Simulation summary

PtSiCSn (Pmm2)
functional: r²SCAN
reflectivity at 589 nm: 59.70 %
real refractive index (589 nm): 2.331
589 nm extinction coefficient: 3.470
real refractive index (193 nm): 1.861
193 nm extinction coefficient: 1.822

GaIn3BP5 (#160)
functional: PET-OMat-S (machine-learned potential)
heat of formation: -0.05 eV/atom

Sb2SSeTe (C2/m), -1% biaxial strain in the (100) plane
functional: r²SCAN+D3(BJ)
computed energy band gap: 0.00 eV

In2Rh (#62)
functional: PBEsol
remark: doubtful: it relaxed to a cell whose proportions differ from the given one's by over 8%
cell volume per atom: 19.1 Å3/atom

Li2RbAsCl6 (#148)
functional: mBEEF
CBM effective mass: 1.62 mₑ

In4SiO8 (#12)
functional: HSE06
computed min. direct gap: 2.967 eV

Hf3NbO8 (Cmmm), -2% uniaxial strain along [001]
functional: r²SCAN+D3(BJ)-ATM
remark: doubtful: a missing or small moment may come from starting with too little spin, or none
DOS within ~0.4 eV of E_F: 0.407 states/eV per atom

Bi5Ta3In (#191), -1% biaxial strain in the (10-10) plane
functional: r²SCAN
DOS within ~0.2 eV of E_F: 0.502 states/eV per atom
energy relative to the unstrained structure: 1.552 meV atom⁻¹
mean biaxial stress (tension positive): -0.857 GPa

CdZr3O (Cmcm)
functional: r²SCAN
Debye temperature (elastic): 389.6 K

ordered Al0.25Ga0.75N (#25)
functional: GFN1-xTB (tight binding)
bulk modulus B: 97 GPa

SnZnCdO4 (#51)
functional: r²SCAN
computed min. direct gap: 1.151 eV

K2TiFCl4 (P4/mmm)
functional: SevenNet-0 (machine-learned potential)
C44: 7.52 GPa
isotropic Poisson ratio (VRH): 0.279
longitudinal sound speed in the polycrystalline material: 3.711 km s⁻¹
shear sound speed (polycrystalline): 2.054 km s⁻¹
Debye temperature (elastic): 225.6 K

AuPt3As8 (#148)
functional: r²SCAN
cell volume per atom: 18.6 Å3/atom

PtAg4 (#166)
functional: PBEsol
bulk modulus B: 148 GPa

Bi3In3Se7S (#160), +2.25% biaxial strain in the (11-20) plane
functional: r²SCAN
cell volume per atom: 30.6 Å3/atom

Ni4PdPt2 (#160), no spin
functional: r²SCAN
remark: doubtful: it includes the strain energy of another functional's geometry
relative energy E_rel (FM-initialized state taken as zero): 169.2 meV per Ni atom

ordered SrS0.25Se0.75 (#123)
functional: r²SCAN-L
remark: doubtful: it includes the strain energy of another functional's geometry
heat of formation: -2.29 eV/atom

Zn2CuPdCa4 (#187)
functional: HSE03
computed energy band gap: 0.00 eV

MoLu6O12 (#148), on the lattice of Sc6MoO12
functional: PBEsol0
computed energy band gap: 4.09 eV

Mo3W3Sn2 (R-3)
functional: HSE06
DOS within ~0.4 eV of E_F: 0.438 states/eV per atom

C6H4ClNO (#4), at 1.5 GPa
functional: HSE06+D3(BJ)
remark: doubtful
CBM effective mass: 6.07 mₑ

Sn6SSe4Te (#156)
functional: HSE06
remark: doubtful
computed energy band gap: 0.30 eV

diiron boride (#140), spins parallel
functional: LDA
total magnetic moment per atom: 0.84 μ_B/atom
observed: Fe2B (Al2Cu type, I4/mcm): saturation moment per atom = 1.28 μB (bulk magnetic measurements)

Be3Cd2O5 (#119)
functional: PBEsol
cell volume per atom: 9.9 Å3/atom

WMoHf2O10 (#6), +1% biaxial strain in the (001) plane
functional: r²SCAN+rVV10
computed energy band gap: 1.22 eV

Li5HF4 (#166), +3% biaxial strain in the (0001) plane
functional: PBEsol
CBM effective mass: 0.75 mₑ

C16H4Cl4N4 (P-1), at 1.5 GPa
functional: HSE12s
computed energy band gap: 2.23 eV

AlCdMg6 (#123), on the lattice of Mg6InAl
functional: r²SCAN
mean nearest-neighbour (NN) spacing: 3.086 Å
average nearest-neighbor distance at the 12-coordinate Cd site: 3.138 Å

VCdZnN3 (#8), on the lattice of ZnCdTaN3
functional: LAK
computed energy band gap: 1.64 eV

ZnSnSe (P3m1)
functional: RPA@r²SCAN
heat of formation: -0.20 eV/atom

ZnMgSSe (#10)
functional: vdW-DF-cx
computed energy band gap: 0.00 eV

YSc2S3 (P-3m1)
functional: PBEsol
cell volume per atom: 18.2 Å3/atom